Calculated properties

At the HSEsol level, a bismuth-on-antimony substitution (Bi_Sb) in tetragonal B4PAsSb2 (No. 121) (1/8 substitution) shows a calculated widest gap near the Fermi level of 1.202 eV and a calculated gap between filled and empty levels of 1.202 eV.

According to CAM-B3LYP, NaAgGaAlO4 (I-4) has a volume of 12.9 Å³ per atom.

At the DFT-HSE06 level, a neutral niobium vacancy (V_Nb) in orthorhombic Co5MoWNb (No. 38) (32-atom supercell) shows a density of states within about 0.4 eV of the Fermi level of 0.497 states/eV per atom, a spin polarisation near the Fermi level of -2.14 %, a net spin moment of the cell of 30.59 μB and a largest spin moment on one atom of 1.914 μB.

According to vdW-DF, the (11-20) surface of RhCoCu2Al6 (P3m1) (6.1 Å film) (remark: doubtful: it includes the strain energy of another functional's geometry) has a surface energy of 1.40 J/m².

According to DFT-r2SCAN, RhCo3Ni2Al6 (Fmmm) has a lattice constant a of 5.736 Å, a lattice constant b of 5.748 Å and a lattice constant c of 17.36 Å.

At the DFT-HSE06 level, neutral selenium on the tellurium site (Se_Te) in rhombohedral NbRb3SeTe3 (No. 160) (32 atoms per supercell, pure elements as reference) (remark: doubtful: it includes the strain energy of another functional's geometry) shows a defect formation energy of -0.62 eV.

According to DFT-PBEsol, tetragonal AuPtFe2 (No. 123) has a net moment of 1.54 μB per atom.

At the DFT-HSE06 level, a neutral Si vacancy (12-fold site) in TiCo6Si5 (P2/m) (48-atom cell, from the pure elements) (remark: doubtful: it includes the strain energy of another functional's geometry) shows a defect formation energy of 2.19 eV.